Formula  Theory  Remark  Adatom adsorption energy, E<sub>ads</sub> = E(slab+atom) − E(slab) − E(atom) [eV]
isolated Ag adatom on Rh(100)  PBEsol  the same calculation in r2SCAN+rVV10 missed its lab check on metal adatoms  -3.153